Task: estimate the HSEsol result for Ag2CdSe4 (space group I41/a) (at 8 GPa).
Answer: calculated smallest direct gap 1.203 eV

Q: What does WC give for Fe2P2O7 (space group C2/m) (remark: doubtful: it includes the strain energy of another functional's geometry)?
A: The energy of formation is -1.75 eV per atom.

Q: What does HSE06 hybrid DFT give for HgMg3Se3Te (space group P3m1) ((11-20) biaxial strain, ε = -2.4%) (remark: without LO-TO splitting)?
A: The top optical phonon is 296 cm⁻¹.

Task: estimate the r²SCANh result for CuAlS2 (space group P6_3/mmc) (uniaxial strain ∥ [11-20]: -1.2%).
Answer: calculated band gap 2.33 eV
In experiments on unstrained CuAlS2 (chalcopyrite, I-42d), the band gap is 3.49 eV (300 K, direct, electroreflectance).